According to r2SCAN, InN2SnZr4 (space group P-6m2) has a bulk modulus B of 145 GPa.
According to r2SCAN, Bi2FO5Ta (space group Pca21) has an atomic volume of 13.6 Å^3/atom.
At the r2SCAN level, Cs5Rb3Cl8 (space group R-3m) shows a r2SCAN Eg w/o SOC of 5.50 eV.
At the r2SCAN level, La4Mg3 (space group I4/mmm) shows an average volume of lanthanum atoms by Bader partitioning of 35.3 Å³ and an average volume of magnesium atoms by Bader partitioning of 27.3 Å³.
According to r2SCAN, CNa2S3 (space group C2/c) has an average volume of sodium atoms by Bader partitioning of 9.9 Å³, an average volume of carbon atoms by Bader partitioning of 10.6 Å³ and an average volume of sulfur atoms by Bader partitioning of 32.8 Å³.
At the r²SCAN+U level, AgNiO6Pu (space group P-31c) shows a plasma frequency ωp of 0.46 eV, a Fermi-surface rms average of vF of 0.99 ×10⁵ m/s, a λ × ρ0 of 249 ×10⁻¹⁶ Ω m², a minimum plasma frequency of 0.37 eV, a maximum Drude plasma frequency of 0.60 eV and a figure of merit ρλ along the optimal transport axis of 162 ×10⁻¹⁶ Ω m².
According to r2SCAN, MgZrSe2 (space group P63/mmc) has an ab-plane effective electron mass of 1.1 mₑ and an electron effective mass along [001] of 0.37 mₑ.
At the r2SCAN level, Bi5Co5Nb4 (space group I-4) shows a modulus of rigidity (G) of 67.3 GPa, an E-modulus of 173 GPa, a Poisson ratio (ν) of 0.29, a crystallographic density Dx of 10.5 g/cc, a hydrostatic bulk modulus of 135 GPa and a Ranganathan–Ostoja-Starzewski anisotropy index of 0.06.
According to r2SCAN, Li3Mg2BrO6 (space group C2/m) has a valence-band hole effective mass at an angle of 17° to the reciprocal axis a* of 1.2 mₑ, a hole effective mass at 17° from the c axis of 2.7 mₑ and a hole effective mass along [010] of 3.8 mₑ.
According to r2SCAN, Al2Ti5N3 (space group R-3m) has a small-sphere absorption in water over the 400–700 nm range of 15 μm²/μm³ and a small-sphere absorption in water over the 700–1350 nm range of 4.5 μm²/μm³.
At the r2SCAN level, Na3EuF7 (space group Cm) shows a m(Eu) of 5.47 μ_B.
According to r2SCAN, Ca3La3Pt4 (space group Amm2) has an absorptive part of the interband relative permittivity at 3 eV of 11 and an absorptive part of the interband relative permittivity at 5 eV of 7.1.